At the r2SCAN level, HfPd9Ga2 (P4/mmm) shows a mean Hf Bader volume of 12.1 Å^3, a mean Pd Bader volume of 16.0 Å^3 and a mean Ga Bader volume of 12.2 Å^3. According to r2SCAN, RbPdF4 (C2/c) has a mean Rb Bader volume of 25.7 Å^3, a mean Pd Bader volume of 12.4 Å^3 and a mean F Bader volume of 14.4 Å^3. At the r2SCAN level, Mn4AuGeC2 (P-6m2) shows a mean Mn Bader volume of 9.4 Å^3, a mean Au Bader volume of 19.7 Å^3, a mean Ge Bader volume of 16.9 Å^3 and a mean C Bader volume of 9.7 Å^3. According to r2SCAN, Y4GeSiS2 (I-4m2) has a mean Y Bader volume of 15.7 Å^3, a mean Ge Bader volume of 33.6 Å^3, a mean Si Bader volume of 33.6 Å^3 and a mean S Bader volume of 28.4 Å^3. According to r2SCAN, NiP4 (C2/m) has a mean Ni Bader volume of 10.9 Å^3 and a mean P Bader volume of 16.7 Å^3. According to r2SCAN, Sr2Ag4In5 (Immm) has a mean Sr Bader volume of 20.1 Å^3, a mean Ag Bader volume of 23.5 Å^3 and a mean In Bader volume of 26.8 Å^3. At the r2SCAN level, Sr2Pd6AlSi (C2/m) shows a mean Sr Bader volume of 19.4 Å^3, a mean Pd Bader volume of 24.1 Å^3, a mean Al Bader volume of 8.8 Å^3 and a mean Si Bader volume of 13.0 Å^3. At the r2SCAN+rVV10 level, TiTe2 (R-3m) shows a mean Ti Bader volume of 10.9 Å^3 and a mean Te Bader volume of 36.9 Å^3. According to r2SCAN, NbVMn2 (Fm-3m) has a mean Nb Bader volume of 15.6 Å^3, a mean V Bader volume of 11.9 Å^3 and a mean Mn Bader volume of 14.8 Å^3. According to r2SCAN, LaNi4Sb2 (P42/mnm) has a mean La Bader volume of 20.8 Å^3, a mean Ni Bader volume of 13.5 Å^3 and a mean Sb Bader volume of 22.5 Å^3. According to r2SCAN, Y5ZrRu6 (Immm) has a mean Y Bader volume of 14.2 Å^3, a mean Zr Bader volume of 13.9 Å^3 and a mean Ru Bader volume of 24.1 Å^3. At the r2SCAN level, Ti4VZn (C2/m) shows a mean Ti Bader volume of 14.7 Å^3, a mean V Bader volume of 18.8 Å^3 and a mean Zn Bader volume of 20.4 Å^3. At the r2SCAN+rVV10 level, Rb2AgAsS4 (P-1) shows a mean Rb Bader volume of 28.2 Å^3, a mean Ag Bader volume of 21.9 Å^3, a mean As Bader volume of 14.3 Å^3 and a mean S Bader volume of 31.7 Å^3. According to r2SCAN, RbMgAlS3 (Cmcm) has a mean Rb Bader volume of 28.4 Å^3, a mean Mg Bader volume of 5.8 Å^3, a mean Al Bader volume of 5.0 Å^3 and a mean S Bader volume of 35.4 Å^3. According to r2SCAN, Cs3Au2Br (P4/mmm) has a mean Cs Bader volume of 36.7 Å^3, a mean Au Bader volume of 43.0 Å^3 and a mean Br Bader volume of 41.8 Å^3. At the r2SCAN level, YGa3 (R-3m) shows a mean Y Bader volume of 15.8 Å^3 and a mean Ga Bader volume of 20.3 Å^3. At the r2SCAN level, ScHfZnAl (F-43m) shows a mean Sc Bader volume of 11.8 Å^3, a mean Hf Bader volume of 19.1 Å^3, a mean Zn Bader volume of 20.0 Å^3 and a mean Al Bader volume of 22.7 Å^3. At the r2SCAN level, Rh5ZnGa4 (P4/mmm) shows a mean Rh Bader volume of 16.2 Å^3, a mean Zn Bader volume of 10.7 Å^3 and a mean Ga Bader volume of 10.7 Å^3. At the r2SCAN level, ordered LaIn1.5Ga0.5 (Fmmm) shows a mean La Bader volume of 26.0 Å^3, a mean In Bader volume of 30.5 Å^3 and a mean Ga Bader volume of 26.1 Å^3. At the r2SCAN+rVV10 level, Fr2Pt3Te4 (Fmmm) shows a mean Fr Bader volume of 41.7 Å^3, a mean Pt Bader volume of 25.4 Å^3 and a mean Te Bader volume of 36.3 Å^3. According to r2SCAN, Ba3Au5 (Cmcm) has a mean Ba Bader volume of 27.8 Å^3 and a mean Au Bader volume of 31.3 Å^3. According to r2SCAN+U+rVV10, NaCu2MnBr6 (C2/c) has a mean Na Bader volume of 9.0 Å^3, a mean Cu Bader volume of 14.9 Å^3, a mean Mn Bader volume of 12.2 Å^3 and a mean Br Bader volume of 34.2 Å^3. According to r2SCAN, β-Li3GaF6 has a mean Li Bader volume of 3.0 Å^3, a mean Ga Bader volume of 6.4 Å^3 and a mean F Bader volume of 14.1 Å^3. According to r2SCAN, MnPt2Zn (P4/mmm) has a mean Mn Bader volume of 9.9 Å^3, a mean Pt Bader volume of 18.8 Å^3 and a mean Zn Bader volume of 10.5 Å^3. At the r2SCAN level, Bi3AlSb2O11 (Pc) shows a mean Bi Bader volume of 17.6 Å^3, a mean Al Bader volume of 3.3 Å^3, a mean Sb Bader volume of 8.9 Å^3 and a mean O Bader volume of 12.6 Å^3. According to r2SCAN+rVV10, C13H14FNO7S (P21) has a mean C Bader volume of 9.4 Å^3, a mean H Bader volume of 4.0 Å^3, a mean O Bader volume of 17.0 Å^3, a mean N Bader volume of 13.3 Å^3, a mean S Bader volume of 5.2 Å^3 and a mean F Bader volume of 16.3 Å^3. At the r2SCAN+rVV10 level, SnCO3 (Pnma) shows a mean Sn Bader volume of 22.3 Å^3, a mean C Bader volume of 3.1 Å^3 and a mean O Bader volume of 14.3 Å^3. At the r2SCAN+rVV10 level, C8H7N3O3S (P-1) shows a mean C Bader volume of 10.0 Å^3, a mean H Bader volume of 5.8 Å^3, a mean O Bader volume of 18.0 Å^3, a mean N Bader volume of 13.6 Å^3 and a mean S Bader volume of 6.2 Å^3. According to r2SCAN, YRh2Bi2 (Pmmn) has a mean Y Bader volume of 15.3 Å^3, a mean Rh Bader volume of 21.7 Å^3 and a mean Bi Bader volume of 26.8 Å^3. At the r2SCAN level, weberite-type La3TaO7 (Cmcm) shows a mean La Bader volume of 18.4 Å^3, a mean Ta Bader volume of 9.0 Å^3 and a mean O Bader volume of 14.4 Å^3. According to r2SCAN+U, KNiIrF6 (Imma) has a mean K Bader volume of 23.2 Å^3, a mean Ni Bader volume of 8.6 Å^3, a mean Ir Bader volume of 14.4 Å^3 and a mean F Bader volume of 14.1 Å^3. According to r2SCAN, NiRu4Ga5 (P4/mmm) has a mean Ni Bader volume of 12.3 Å^3, a mean Ru Bader volume of 16.1 Å^3 and a mean Ga Bader volume of 11.0 Å^3.